Relaxed structures from a DFT study of a free-standing 1.84 nm diameter [110] nanowire of TiN (Fm-3m); 84 atoms per repeat

They can include metastable forms, forms that only their symmetry keeps from distorting, and reference structures, such as a clean host or a free molecule. Many lattices were held, and may come from another functional.

A wire (42 N and 42 Ti atoms), relaxed in PBEsol:
84
Lattice="2.9943 0 0 0 29.2 0 0 -14.6 25.2879" pbc="T F F"
N 1.497 6.897 4.302
N 0 9.637 4.385
N 0 4.176 4.451
Ti 0 6.017 5.1
Ti 1.497 8.624 5.104
Ti 1.497 3.528 5.448
Ti 0 11.084 5.602
N 1.497 5.136 6.583
N 0 7.722 6.57
N 1.497 10.298 6.632
N 0 2.511 6.666
N 0 12.843 6.661
Ti 0 4.291 7.849
Ti 1.497 6.848 7.753
Ti 0 9.42 7.822
Ti 1.497 12.052 7.839
Ti 0 14.396 7.772
Ti 1.497 1.794 7.907
N 0 0.814 8.992
N 1.497 3.432 9.021
N 0 6.024 8.983
N 1.497 8.557 8.996
N 0 11.13 9.043
N 1.497 13.807 8.975
Ti 0 2.614 10.226
Ti 1.497 5.156 10.202
Ti 0 7.723 10.207
Ti 1.497 10.258 10.247
Ti 0 12.879 10.199
Ti 1.497 0.141 10.264
Ti 1.497 15.356 10.258
N 0 -0.886 11.379
N 1.497 1.736 11.436
N 0 4.314 11.447
N 1.497 6.859 11.422
N 0 9.441 11.444
N 1.497 12 11.424
N 0 14.616 11.413
Ti 1.497 -1.507 12.541
Ti 1.497 3.449 12.63
Ti 1.497 8.578 12.616
Ti 1.497 13.723 12.602
Ti 0 0.877 12.686
Ti 0 6.022 12.672
Ti 0 11.151 12.658
Ti 0 16.107 12.747
N 1.497 5.159 13.844
N 1.497 10.286 13.841
N 1.497 -0.016 13.875
N 0 2.6 13.864
N 0 7.741 13.866
N 0 12.864 13.852
N 1.497 15.486 13.909
Ti 0 -0.756 15.03
Ti 0 4.342 15.04
Ti 0 14.459 15.024
Ti 1.497 1.721 15.089
Ti 1.497 6.877 15.081
Ti 0 9.444 15.086
Ti 1.497 11.986 15.062
N 1.497 3.47 16.245
N 0 0.793 16.313
N 0 6.043 16.292
N 1.497 8.576 16.305
N 0 11.168 16.267
N 1.497 13.786 16.296
Ti 0 2.548 17.448
Ti 1.497 10.309 17.439
Ti 0 12.806 17.381
Ti 1.497 0.204 17.516
Ti 1.497 5.18 17.466
Ti 0 7.752 17.535
N 1.497 1.757 18.627
N 1.497 12.089 18.622
N 0 4.302 18.656
N 1.497 6.878 18.717
N 0 9.464 18.705
Ti 1.497 3.516 19.685
Ti 0 11.072 19.84
Ti 0 5.976 20.184
Ti 1.497 8.583 20.188
N 1.497 10.424 20.837
N 1.497 4.963 20.903
N 0 7.703 20.986

A wire (42 N and 42 Ti atoms), relaxed in r2SCAN:
84
Lattice="2.9943 0 0 0 29.2 0 0 -14.6 25.2879" pbc="T F F"
N 1.496 6.896 4.236
N 2.993 9.662 4.322
N 2.993 4.15 4.385
Ti 2.994 5.999 5.02
Ti 1.496 8.636 5.02
Ti 1.496 3.494 5.384
Ti 2.994 11.12 5.544
N 1.497 5.115 6.531
N 2.994 7.73 6.524
N 2.994 2.466 6.614
N 1.497 10.327 6.585
N 2.994 12.882 6.623
Ti 1.497 6.842 7.703
Ti 0 14.463 7.738
Ti 2.994 4.26 7.806
Ti 2.994 9.435 7.775
Ti 1.497 12.098 7.796
Ti 1.497 1.743 7.862
N 0 6.012 8.948
N 2.994 0.759 8.962
N 1.497 3.396 8.987
N 1.497 8.566 8.964
N 0 11.158 9.012
N 1.497 13.848 8.954
Ti 0 2.572 10.199
Ti 1.497 5.137 10.176
Ti 0 7.727 10.189
Ti 1.497 10.28 10.229
Ti 0 12.926 10.18
Ti 1.497 15.436 10.226
Ti 1.497 0.075 10.25
N 0 -0.948 11.375
N 1.497 1.688 11.424
N 0 4.288 11.434
N 1.497 6.854 11.409
N 0 9.459 11.434
N 1.497 12.035 11.418
N 0 14.668 11.399
Ti 1.497 -1.585 12.561
Ti 1.497 3.416 12.627
Ti 1.497 8.589 12.614
Ti 1.497 13.779 12.601
Ti 0 0.821 12.687
Ti 0 6.011 12.674
Ti 0 11.184 12.661
Ti 0 16.185 12.727
N 1.497 -0.068 13.889
N 0 2.565 13.87
N 1.497 5.141 13.854
N 0 7.746 13.879
N 1.497 10.312 13.854
N 0 12.912 13.864
N 1.497 15.548 13.913
Ti 0 14.525 15.037
Ti 0 -0.836 15.062
Ti 1.497 1.674 15.108
Ti 0 4.32 15.058
Ti 1.497 6.873 15.099
Ti 0 9.463 15.112
Ti 1.497 12.028 15.089
N 0 0.752 16.334
N 1.497 3.442 16.276
N 0 6.034 16.324
N 1.497 8.588 16.34
N 0 11.204 16.301
N 1.497 13.841 16.326
Ti 0 12.857 17.426
Ti 1.497 0.137 17.55
Ti 0 2.502 17.492
Ti 1.498 5.165 17.513
Ti 1.498 10.34 17.482
Ti 0 7.758 17.585
N 1.498 1.718 18.665
N 0 4.273 18.703
N 1.498 12.134 18.674
N 1.498 6.87 18.764
N 0.001 9.485 18.757
Ti 1.498 3.48 19.744
Ti 0.001 11.106 19.903
Ti 0.001 5.964 20.267
Ti 1.498 8.601 20.268
N 1.498 10.45 20.903
N 1.498 4.938 20.966
N 0.001 7.704 21.052

A wire (42 N and 42 Ti atoms, net moment 0.6 μB), relaxed in r2SCAN:
84
Lattice="2.9943 0 0 0 29.2 0 0 -14.6 25.2879" pbc="T F F"
N 1.496 6.895 4.235
N 2.993 9.66 4.322
N 2.993 4.148 4.384
Ti 2.993 5.999 5.018
Ti 1.496 8.635 5.02
Ti 1.496 3.494 5.383
Ti 2.994 11.118 5.546
N 1.496 5.114 6.531
N 2.994 7.729 6.523
N 2.994 2.465 6.612
N 1.497 10.322 6.588
N 2.994 12.871 6.618
Ti 1.497 6.84 7.701
Ti 0 14.473 7.698
Ti 2.994 4.258 7.807
Ti 2.994 9.435 7.776
Ti 1.497 12.099 7.798
Ti 1.497 1.748 7.861
N 2.994 6.013 8.949
N 2.994 0.768 8.963
N 1.497 3.399 8.988
N 1.497 8.564 8.963
N 0 11.159 9.014
N 1.497 13.855 8.95
Ti 0 2.578 10.2
Ti 1.497 5.136 10.176
Ti 0 7.73 10.191
Ti 1.497 10.278 10.229
Ti 0 12.924 10.176
Ti 1.497 15.429 10.214
Ti 1.497 0.076 10.252
N 0 -0.94 11.361
N 1.497 1.686 11.427
N 0 4.289 11.435
N 1.497 6.854 11.41
N 0 9.458 11.434
N 1.497 12.038 11.419
N 0 14.669 11.397
Ti 1.497 -1.605 12.543
Ti 1.497 3.419 12.633
Ti 1.497 8.591 12.615
Ti 1.497 13.791 12.597
Ti 0 0.811 12.689
Ti 0 6.008 12.673
Ti 0 11.179 12.655
Ti 0 16.207 12.744
N 1.497 -0.072 13.888
N 0 2.561 13.871
N 1.497 5.141 13.854
N 0 7.745 13.879
N 1.497 10.311 13.853
N 0 12.915 13.86
N 1.497 15.538 13.925
Ti 0 14.524 15.036
Ti 0 -0.832 15.07
Ti 1.497 1.671 15.111
Ti 0 4.321 15.06
Ti 1.497 6.869 15.097
Ti 0 9.465 15.112
Ti 1.497 12.021 15.09
N 0 0.749 16.34
N 1.497 3.44 16.275
N 0 6.036 16.325
N 1.498 8.587 16.339
N 0 11.2 16.3
N 1.498 13.834 16.324
Ti 0 12.852 17.427
Ti 0 2.504 17.49
Ti 1.498 5.165 17.512
Ti 1.498 10.343 17.481
Ti 1.497 0.133 17.587
Ti 0 7.758 17.587
N 1.498 1.728 18.674
N 0.001 4.278 18.701
N 1.498 12.135 18.676
N 1.498 6.872 18.765
N 0.001 9.486 18.757
Ti 1.498 3.483 19.742
Ti 0.001 11.106 19.905
Ti 0.001 5.965 20.269
Ti 1.498 8.601 20.269
N 1.498 10.452 20.904
N 1.498 4.94 20.967
N 0.001 7.706 21.053
